DFT results

compound, symmetry, method, result
TiIrZn2, "Pmmn, No. 59", DFT (r2SCAN), interband ε2 (0.5 eV) 11; interband ε2 (0.75 eV) 16; interband ε2 (1 eV) 25; interband ε2 (1.25 eV) 34; interband ε2 (1.5 eV) 32; interband ε2 (2 eV) 26
Sc3MoN4, "P2/c, No. 13", DFT (r2SCAN), calculated least direct gap 0.64 eV
MgIn, "C2/m, No. 12", DFT (r2SCAN), interband ε2 (3 eV) 5.6; interband ε2 (5 eV) 0.97
C6H2Cl3NO2, P-1, hybrid DFT (HSE06), calculated least direct gap 3.51 eV; calculated band gap with spin-orbit coupling 3.48 eV
YHAt2, "P6_3/mmc, No. 194", r²SCAN+rVV10 shifted to the HSE06 gap, refractive index at 589 nm (across c) 2.65; refractive index at 589 nm (along c) 2.63
SrIrO4, "Cmc2_1, No. 36", DFT (r2SCAN), "sizes of spin moments (with spin-orbit coupling, Ir) 0.85 μB"
Y6AgTe3Se2, C2/m, r²SCAN+rVV10, field gradient Vzz (Ag) -1.43 ×10²¹ V/m²; field gradient's asymmetry (Ag) 0.93; field gradient Vzz (Se) 0.23 ×10²¹ V/m²; field gradient's asymmetry (Se) 0.27
Ti4Pd3Zn2, "P-3m1, No. 164", DFT (r2SCAN), field gradient Vzz (Zn) -0.01 ×10²¹ V/m²
Ba2AuBi3, "Pmm2, No. 25", r²SCAN+rVV10, elastic constant (C11) 42.8 GPa; elastic constant (C12) 21.5 GPa; elastic constant (C13) 16.1 GPa; elastic constant (C22) 72.0 GPa; elastic constant (C23) 52.5 GPa; elastic constant (C33) 72.2 GPa
Na3Ni(AsO4)(CO3), "P2_1/m, No. 11", r²SCAN+U, nearest neighbours (C–O) 1.28 Å; nearest neighbours (As–O) 1.68 Å; nearest neighbours (Ni–O) 2.02 Å; nearest neighbours (Na–O) 2.27 Å
Tl2USnTe4, "P2/m, No. 10", r²SCAN+rVV10, "electrons per atom (filled shells, Sn 5s) 1.9; band centre from the valence band top (filled shells, Sn 5s) -5.77 eV; electrons per atom (filled shells, Sn 5p) 1.9; electrons per atom (filled shells, Te 5s) 1.7; band centre from the valence band top (filled shells, Te 5s) -10.95 eV; electrons per atom (filled shells, Te 5p) 4.3"
ErOF, "R-3m, No. 166", DFT (r2SCAN), formation energy -4.28 eV/atom
Na2PbF6, "P-31m, No. 162", DFT (r2SCAN), mean Bader charge (Na) 0.91 e; mean Bader charge (Pb) 2.53 e; mean Bader charge (F) -0.72 e
MgIn2, "Cmcm, No. 63", DFT (r2SCAN), mean Bader basin volume (Mg) 8.9 Å³; mean Bader basin volume (In) 31.9 Å³
elpasolite Cs2NaBiF6, Fm-3m, DFT (r2SCAN), field gradient Vzz (Cs) 0.00 ×10²¹ V/m²; field gradient Vzz (Na) 0.00 ×10²¹ V/m²; field gradient Vzz (Bi) 0.00 ×10²¹ V/m²; field gradient Vzz (F) 4.56 ×10²¹ V/m²; field gradient's asymmetry (F) 0.00
CuAu2Zn, "P4/mmm, No. 123", DFT (r2SCAN), reflectance (450 nm) 51 %; reflectance (550 nm) 75 %; reflectance (633 nm) 91 %; reflectance (650 nm) 92 %